First-principles data

compound	space group	system	functional	remark	result
orthorhombic In4GaB2P7	Imm2	(010) in-plane biaxial strain of +3%	mTASK	-	median energy of optical transitions 5.164 eV
Mn2AlSi	I4/mmm	spins ferromagnetic	DFT-r2SCAN	-	N(E) within ~0.4 eV of E_F 0.430 states/eV per atom; spin polarisation in the vicinity of the Fermi level -31.41 %; max. atomic spin moment m_s 2.508 Bohr magnetons
monoclinic TiRh2Al5	Cm	-0.8% [001] uniaxial strain	r2SCAN+D3(BJ)	-	N(E) within ~0.2 eV of E_F 0.468 states/eV per atom; strain energy 0.493 meV atom⁻¹; σ (uniaxial, tension positive) -1.419 GPa
tetragonal Cu2Bi2O2SSe	P4mm	-	HSE06+D3(BJ)	doubtful: it includes the strain energy of another functional's geometry	formation energy per atom -0.80 eV atom⁻¹
hexagonal Mg3Y3RhAgCu	P-6	-	PET-MAD-S 1.6 (machine-learned potential)	-	mean atomic volume 22.1 Å³/atom
Ti3VMoC5	Cm	-	DFT-r2SCAN	-	lattice parameter along the a axis 9.583 angstrom; cell length b 4.297 angstrom; lattice constant c 6.768 angstrom; density 5.895 g cm⁻³; mean nearest-neighbour (NN) spacing 2.109 angstrom; angle β between the conventional lattice vectors a and c 134.9 °
trigonal SnCd3STe3	P3m1	(11-20) in-plane biaxial strain of -1.6%	DFT-HSE06	-	calculated E_g (direct) 1.884 eV; strain energy 2.840 meV atom⁻¹; ⟨σ_∥⟩ (tension positive) -0.745 GPa
trigonal Ti2ZrSeTe5	P3m1	-	r2SCAN+D3(BJ)	-	mean atomic volume 27.3 Å³/atom
orthorhombic Pt2Se3	Cmcm	-	TASK	-	N(E) within ~0.2 eV of E_F 0.237 states/eV per atom
Co3Al4	I4/mmm	-	SOGGA	-	formation energy per atom -0.32 eV atom⁻¹
trigonal SiSe2 (silicon(IV) selenide)	P-3m1	-2% [11-20] uniaxial strain	MACE-MPA-0+D3(BJ) (machine-learned potential)	-	strain energy 3.515 meV atom⁻¹; σ (uniaxial, tension positive) -2.748 GPa
trigonal Ta3MoN2	P3m1	-	RPA@r2SCAN	-	formation energy per atom -0.66 eV atom⁻¹